r2SCAN+SOC gives the (001) surface of Nb5In2 [C2/m] (14.7 Å film) a density of states within about 0.2 eV of the Fermi level of 0.893 states/eV per atom.

r2SCAN+SOC predicts that the (11-20) surface of Ti2Ru4PtAl3 [R3m] (4.3 Å film) has a density of states within about 0.2 eV of the Fermi level of 0.719 states/eV per atom.

GGA-PBEsol predicts that Ni3PtFeMn [P4mm, no. 99] has a density of states within about 0.2 eV of the Fermi level of 1.287 states/eV per atom, a spin polarisation near the Fermi level of -25.61 %, a shear modulus (Hill average) of 76.37 GPa, a Young's modulus (Hill average) of 201.9 GPa, an elastic constant C11 of 311.4 GPa and an elastic constant C12 of 65.36 GPa.

GGA-PBEsol predicts that Al2Co3Ti(110) [P4/mmm, no. 123] (thickness t = 4.1 Å) has a density of states within about 0.2 eV of the Fermi level of 1.148 states/eV per atom, a spin polarisation near the Fermi level of -29.18 % and a largest spin moment on one atom of 0.371 μB.